Simulation summary

At the DFT (r2SCAN) level, ScBaSi(100) surface in P4/nmm, No. 129 (t_film = 4.8 Å) shows a mean distance to the closest neighbouring atom of 2.865 Å, a film thickness measured between the outermost atomic centers of 3.381 Å and a minimum nearest-neighbour distance of 2.639 Å.